Computed values

Formula & Symmetry & Case & Theory & Remark & Result \\
\hline
WSi2 & I4/mmm & dissolved Ga, rich limits set by the pure elements or spontaneous vacancies, ignoring other compounds & PBEsol on r2SCAN geometries & not checked against measurements; may not be converged with the cell's size; a lower, disordered structure isn't counted; this route is in doubt & activation energy for interstitial diffusion at equilibrium under W-rich conditions, referenced to the most stable site 6.94 eV; activation energy for interstitial diffusion at equilibrium under Si-rich conditions, referenced to the most stable site 6.27 eV \\
hexagonal WC & No. 187 & Cd in solid solution, rich limits from the elemental reference phases or the onset of spontaneous vacancy formation, neglecting secondary compound phases & RPBE on r2SCAN geometries & not checked against measurements & activation energy for interstitial diffusion at equilibrium under W-rich conditions, referenced to the most stable site 9.69 eV; activation energy for interstitial diffusion at equilibrium under C-rich conditions, referenced to the most stable site 10.09 eV \\
trigonal V2N & No. 162 & Na in solid solution, rich limits from the elemental reference phases or the onset of spontaneous vacancy formation, neglecting secondary compound phases & r²SCAN & not checked against measurements & activation energy for interstitial diffusion at equilibrium under V-rich conditions, referenced to the most stable site 4.73 eV; activation energy for interstitial diffusion at equilibrium under N-rich conditions, referenced to the most stable site 6.37 eV \\
cubic TiN & No. 225 & Nb in solid solution, rich limits from the elemental reference phases or the onset of spontaneous vacancy formation, neglecting secondary compound phases & PBEsol on r2SCAN geometries & not checked against measurements; this route is in doubt & activation energy for interstitial diffusion at equilibrium under Ti-rich conditions, referenced to the most stable site 11.74 eV; activation energy for interstitial diffusion at equilibrium under N-rich conditions, referenced to the most stable site 14.28 eV \\
orthorhombic Ni2Si & No. 62 & In in solid solution, rich limits from the elemental reference phases or the onset of spontaneous vacancy formation, neglecting secondary compound phases & PBEsol on r2SCAN geometries & not checked against measurements & activation energy for interstitial diffusion at equilibrium under Ni-rich conditions, referenced to the most stable site 6.75 eV; activation energy for interstitial diffusion at equilibrium under Si-rich conditions, referenced to the most stable site 4.88 eV \\
cubic HfN & No. 225 & Ga in solid solution, rich limits from the elemental reference phases or the onset of spontaneous vacancy formation, neglecting secondary compound phases & PBEsol on r2SCAN geometries & not checked against measurements; this route is in doubt & activation energy for interstitial diffusion at equilibrium under Hf-rich conditions, referenced to the most stable site 8.63 eV; activation energy for interstitial diffusion at equilibrium under N-rich conditions, referenced to the most stable site 9.99 eV \\
Zr & P63/mmc & dissolved Pd & r²SCAN & this method missed its lab check & activation energy for interstitial diffusion at equilibrium, referenced to the most stable site 1.48 eV \\
cubic W & No. 223 & Mn in solid solution & optB86b-vdW on r2SCAN geometries & the same calculation in r2SCAN missed its lab check & activation energy for interstitial diffusion at equilibrium, referenced to the most stable site 5.26 eV \\